First-principles data

Task: estimate the LDA result for tetragonal ordered PtIn0.2Al0.8 [P4/mmm, No. 123].
Answer: volume 15 Å³ per atom

Q: What does PET-OMat-S (machine-learned potential) give for tetragonal PbSe5Sn4 [I4/m, No. 87]?
A: The bulk modulus is 46 GPa.

Q: What does r²SCAN give for Sr2C3 [Pnnm]?
A: The volume is 20 Å³ per atom.

Task: estimate the r²SCAN result for orthorhombic CSc3Zn [Cmcm, No. 63].
Answer: energy of formation -0.5 eV per atom